Nb2InC (space group R3m)
functional: r²SCAN
maximum ρλ over the transport axes: 37.6 ×10⁻¹⁶ Ω m²

Sc3CuZn3 (space group Imm2)
functional: r²SCAN
maximum ρλ over the transport axes: 37.7 ×10⁻¹⁶ Ω m²
degree of spin polarization of the current: 13 %

NbPdSn (space group P63/mmc)
functional: r²SCAN
maximum ρλ over the transport axes: 19.0 ×10⁻¹⁶ Ω m²

Y2Cu2Al (space group Immm)
functional: r²SCAN
maximum ρλ over the transport axes: 18.6 ×10⁻¹⁶ Ω m²
degree of spin polarization of the current: -7 %